Q: What does rev-vdW-DF2 give for an OH adsorbate on Si-terminated Mo3Si(110) bearing 11.8 O atoms nm⁻² (1.35 nm² cell) (remark: the surface itself rearranges; the layer has a lower arrangement that the search missed)?
A: The shortest O–Si bond length between adsorbate and surface is 1.62 angstrom and the intra-adsorbate O–H bond length is 0.97 angstrom.